First-principles data

When tetragonal (P42/nmc) Hf0.5Zr0.5O2 with N on 3.12% of the anion sites and compensating vacancies on 1.56% of the O sites (clamped to the polar phase's (111) plane at 0% biaxial strain, in its own lowest orientation, one quasi-random Hf16Zr16O61N2 cell) is calculated with r2SCAN+rVV10, the mean Z* of Hf is 5.29 e, the mean Z* of Zr is 5.36 e, the mean Z* of O is -2.69 e and the mean Z* of N is -3.28 e.